Calculated properties

Cu₃AsTe₄ (Pmn2₁), +1.5% isotropic strain within the (001) plane / DFT (r2SCAN) / longest Te–X distance (X = first-shell neighbor) 2.717 angstrom / lattice strain perpendicular to the (001) planes -0.937 %
Cu₄Pb₄TeSSe₄ (P1̄), -2.4% isotropic strain within the (100) plane / DFT (r2SCAN) / longest Te–X distance (X = first-shell neighbor) 2.671 angstrom / lattice strain perpendicular to the (100) planes 3.359 %